With r²SCAN, we obtain for a neutral Ti-site vacancy (V$_{\mathrm{Ti}}$) in cubic TiMn$_{2}$ in Fd$\bar{3}$m (24-atom cell, Mn-rich) (remark: doubtful) a formation energy of 5.01 eV.
With r²SCAN, we obtain for C incorporated on the P sublattice (C$_{\mathrm{P}}$) (site 1 of 2) in triclinic MgSb$_{2}$P$_{2}$O$_{10}$ in P1 (1 in 6) a net magnetic moment of the simulation cell (spin only) of 1 Bohr magnetons and a highest spin moment of any atom of 0.168 Bohr magnetons.